Computed values

amorphous InGaZnO$_{4}$ quenched at 270 K/ps, Zn atom (bonded to 4 O; 2.87 Å from the defect) at interstitial H (charge +1; as a hydroxyl; nearest metals Zn at 2.5 Å, Ga at 2.6 Å, In at 2.6 Å, Zn at 2.9 Å and In at 3.1 Å) | LAK on r2SCAN geometries (remark: such values missed their lab check; a learned potential made the glass) | ⁶⁷Zn quadrupolar coupling constant C_Q 32.3 MHz